Computed values

MACE-MPA-0 (machine-learned potential) predicts that RuRh4Al5 [P4/m, #83] has a bulk modulus of 206 GPa. MACE-MPA-0 (machine-learned potential) predicts that ReAlB4 [P6/mmm, #191] has a bulk modulus of 389 GPa. PBEsol gives Ti2CP [P63/mmc] a bulk modulus of 198 GPa. PBEsol gives YNiAl5 [P4/mmm, #123] a bulk modulus of 97 GPa. PBEsol gives Hf3Ag [P4/mmm, #123] a bulk modulus of 120 GPa. PET-MAD-S 1.6 (machine-learned potential) gives InCu4Sn [F-43m, #216] a bulk modulus of 96 GPa. PBEsol gives MgZnGeO4 [Imma, #74] a bulk modulus of 177 GPa. HISS+SOC gives LiGaSeS [I212121] a bulk modulus of 46 GPa. PBEsol predicts that Ti4IrAg [P4/mmm, #123] has a bulk modulus of 152 GPa. PET-OMat-S (machine-learned potential) gives SrCe3Hg4 [Im-3m] a bulk modulus of 52 GPa. LDA predicts that half-Heusler LiAlSi has a bulk modulus of 69 GPa. LDA predicts that bcc vanadium metal (b.c.c. input cell) has a bulk modulus of 209 GPa. As measured, it has a bulk modulus of 161.9 GPa (isothermal).